Computed values

Q: What does optB86b-vdW give for monoclinic BiTeSe$_4$ (P2/m)?
A: The calculated density is 6.56 g/cm^3, the formation energy with respect to competing phases is 86 meV/atom and the density of states at the Fermi level is 0.49 per eV per atom.

Q: What does DFT-r2SCAN give for cubic Gd$_3$SnO (Pm-3m)?
A: The calculated density is 8.90 g/cm^3, the formation energy with respect to competing phases is 104 meV/atom, the cohesion energy is 5.22 eV atom⁻¹ and the density of states at the Fermi level is 0.62 per eV per atom.

Task: estimate the DFT-r2SCAN result for orthorhombic TiNb$_2$C$_3$ (Immm).
Answer: calculated density 6.85 g/cm^3, formation energy with respect to competing phases -5 meV/atom, cohesion energy 7.52 eV atom⁻¹ and density of states at the Fermi level 0.32 per eV per atom

Q: What does r²SCAN+rVV10 give for tetragonal rubidium tetracyanoborate (RbBC$_4$N$_4$) (I4$_1$/a)?
A: The calculated density is 1.88 g/cm^3, the formation energy with respect to competing phases is 419 meV/atom and the cohesion energy is 5.74 eV atom⁻¹.
Measurements on it find a density of 1.764 g/cm³ (tetragonal, calculated from X-ray cell).

Task: estimate the revTPSS result for cubic Nb$_6$IrGa (Pm-3).
Answer: calculated density 10.10 g/cm^3 and density of states at the Fermi level 0.95 per eV per atom

Task: estimate the DFT-r2SCAN result for orthorhombic MnPd$_3$Ge$_2$ (Pnma).
Answer: calculated density 9.55 g/cm^3, formation energy with respect to competing phases -6 meV/atom, cohesion energy 4.35 eV atom⁻¹ and density of states at the Fermi level 0.29 per eV per atom

Q: What does DFT-r2SCAN give for rhombohedral Tc$_5$Co$_2$ (R-3m)?
A: The calculated density is 10.56 g/cm^3, the formation energy with respect to competing phases is 165 meV/atom, the cohesion energy is 5.66 eV atom⁻¹ and the density of states at the Fermi level is 0.98 per eV per atom.

Task: estimate the DFT-r2SCAN result for ErCoSi (Pnma).
Answer: calculated density 8.70 g/cm^3, formation energy with respect to competing phases 16 meV/atom and density of states at the Fermi level 0.65 per eV per atom

Task: estimate the r²SCAN+U result for cubic Ni$_4$TiGeO$_8$ (F-43m).
Answer: calculated density 5.62 g/cm^3 and formation energy with respect to competing phases 2 meV/atom

Task: estimate the r²SCAN+rVV10 result for Hg3In2Se3S3 (R3).
Answer: calculated density 6.33 g/cm^3, formation energy with respect to competing phases 64 meV/atom and cohesion energy 2.67 eV atom⁻¹

Task: estimate the r²SCAN+rVV10 result for orthorhombic IrW$_7$Se$_{16}$ (Amm2).
Answer: calculated density 9.13 g/cm^3, formation energy with respect to competing phases 100 meV/atom, cohesion energy 5.06 eV atom⁻¹ and density of states at the Fermi level 0.12 per eV per atom

Q: What does DFT-r2SCAN give for Rb2CeTe3O12 (R-3m)?
A: The calculated density is 5.04 g/cm^3, the formation energy with respect to competing phases is -47 meV/atom and the cohesion energy is 4.29 eV atom⁻¹.

Q: What does DFT-r2SCAN give for cubic Th$_3$Ni$_3$As$_4$ (I-43d)?
A: The calculated density is 10.03 g/cm^3, the formation energy with respect to competing phases is -50 meV/atom and the cohesion energy is 5.50 eV atom⁻¹.

Q: What does r²SCAN+rVV10 give for orthorhombic Pd$_2$Cu$_5$ (Cmmm)?
A: The calculated density is 10.18 g/cm^3, the formation energy with respect to competing phases is 2 meV/atom, the cohesion energy is 4.32 eV atom⁻¹ and the density of states at the Fermi level is 0.33 per eV per atom.

Task: estimate the DFT-r2SCAN result for MoSi2-type Zr$_2$Pd (I4/mmm).
Answer: calculated density 7.99 g/cm^3, formation energy with respect to competing phases -35 meV/atom, cohesion energy 5.65 eV atom⁻¹ and density of states at the Fermi level 0.61 per eV per atom
Measurements on Zr2Pd (amorphous) find a density of 7.85 g/cm³ (melt-spun metallic glass, nominal composition).

Q: What does DFT-r2SCAN give for monoclinic Co$_{24}$OS$_{32}$ (Cm) (non-spin-polarized)?
A: The calculated density is 5.10 g/cm^3, the cohesion energy is 4.15 eV atom⁻¹ and the density of states at the Fermi level is 0.639 per eV per atom.

Q: What does DFT-r2SCAN give for hexagonal ScIrAs (P-62m)?
A: The calculated density is 10.53 g/cm^3, the formation energy with respect to competing phases is 25 meV/atom, the cohesion energy is 5.74 eV atom⁻¹ and the density of states at the Fermi level is 0.53 per eV per atom.

Task: estimate the DFT-r2SCAN result for monoclinic Zn$_2$Ta$_2$O$_7$ (C2/m).
Answer: calculated density 6.79 g/cm^3, formation energy with respect to competing phases 101 meV/atom and cohesion energy 6.00 eV atom⁻¹

Q: What does DFT-r2SCAN give for YMnSn2 (C2/m)?
A: The calculated density is 6.37 g/cm^3, the formation energy with respect to competing phases is 164 meV/atom, the cohesion energy is 3.80 eV atom⁻¹ and the density of states at the Fermi level is 0.37 per eV per atom.

Task: estimate the DFT-r2SCAN result for rhombohedral V$_2$CN (R-3m).
Answer: calculated density 6.00 g/cm^3, cohesion energy 6.30 eV atom⁻¹ and density of states at the Fermi level 0.441 per eV per atom

Task: estimate the DFT-r2SCAN result for monoclinic Mn$_7$Si$_3$O$_{14}$ (P2$_1$).
Answer: calculated density 4.25 g/cm^3, formation energy with respect to competing phases 54 meV/atom and cohesion energy 5.52 eV atom⁻¹

Task: estimate the DFT-PBEsol result for Ir3Zn (Imm2).
Answer: calculated density 19.21 g/cm^3, formation energy with respect to competing phases 5 meV/atom and density of states at the Fermi level 0.46 per eV per atom

Task: estimate the DFT-r2SCAN result for Mg2MnWO6 (magnesium manganese tungsten oxide) (R3).
Answer: calculated density 5.90 g/cm^3, formation energy with respect to competing phases 14 meV/atom and cohesion energy 5.72 eV atom⁻¹

Task: estimate the DFT-r2SCAN result for triclinic Mg$_7$WO$_8$(O$_2$)$_4$ (P1).
Answer: calculated density 4.22 g/cm^3, formation energy with respect to competing phases 294 meV/atom and cohesion energy 4.59 eV atom⁻¹

Q: What does DFT-r2SCAN give for cubic carnegieite NaAlSiO$_4$?
A: The calculated density is 2.39 g/cm^3, the formation energy with respect to competing phases is 18 meV/atom and the cohesion energy is 5.92 eV atom⁻¹.
As measured, NaAlSiO4 (nephelite, P63) has a density of 2.619 g/cm³ (294 K).

Q: What does DFT-r2SCAN give for orthorhombic bismuth indate (BiInO$_3$) (Pna2$_1$)?
A: The calculated density is 8.72 g/cm^3, the formation energy with respect to competing phases is 28 meV/atom and the cohesion energy is 4.16 eV atom⁻¹.

Task: estimate the DFT-r2SCAN result for tetragonal NbCuSi$_2$ (P4/nmm).
Answer: calculated density 6.32 g/cm^3, formation energy with respect to competing phases -34 meV/atom, cohesion energy 5.37 eV atom⁻¹ and density of states at the Fermi level 0.15 per eV per atom

Task: estimate the r²SCANh result for tetragonal ScTi$_{15}$O$_{32}$ (P-4m2).
Answer: calculated density 3.86 g/cm^3 and formation energy with respect to competing phases 40 meV/atom

Q: What does DFT-PBEsol give for tetragonal BaLaO (P4/nmm)?
A: The calculated density is 4.42 g/cm^3, the formation energy with respect to competing phases is 111 meV/atom and the density of states at the Fermi level is 0.77 per eV per atom.

Task: estimate the DFT-r2SCAN result for tetragonal Zn$_2$SnGeP$_4$ (I-4).
Answer: calculated density 4.36 g/cm^3, formation energy with respect to competing phases 7 meV/atom and cohesion energy 3.23 eV atom⁻¹

Q: What does DFT-r2SCAN give for orthorhombic BaPd$_5$Sb$_2$ (Immm)?
A: The calculated density is 9.04 g/cm^3, the formation energy with respect to competing phases is 67 meV/atom, the cohesion energy is 4.02 eV atom⁻¹ and the density of states at the Fermi level is 0.48 per eV per atom.

Q: What does DFT-r2SCAN give for cubic Zr$_3$Al$_3$N (Fd-3m)?
A: The calculated density is 5.31 g/cm^3, the formation energy with respect to competing phases is 38 meV/atom, the cohesion energy is 5.60 eV atom⁻¹ and the density of states at the Fermi level is 0.47 per eV per atom.